Calculated properties

With PBEsol, we obtain for ScAlO3 in R-3c (at 2 GPa) a lattice constant a of 5.111 Å, a lattice constant c of 12.37 Å, a density of 4.269 g/cm³, a mean distance to the nearest neighbour of 1.906 Å and a mean distance from the Sc site to its 12 nearest neighbours of 2.573 Å. When ScAlO3 (perovskite, Pnma) at ambient pressure is measured, the density is 4.28 g/cm³.
With MS2, we obtain for cubic MnAu in No. 221 (remark: not the ground state) a net moment of 2.1 μB/atom.